1. Zr2FeIr2CuAl2 (P-4m2): r2SCAN meta-GGA states at the Fermi level 0.53 per eV per atom
2. L21 Rh$_2$MnAl: r2SCAN meta-GGA states at the Fermi level 0.47 per eV per atom
3. Y$_6$Ru$_2$Bi (Immm): r2SCAN meta-GGA states at the Fermi level 0.68 per eV per atom
4. CoInSn$_2$Te (P4/mmm): r2SCAN+rVV10 states at the Fermi level 0.12 per eV per atom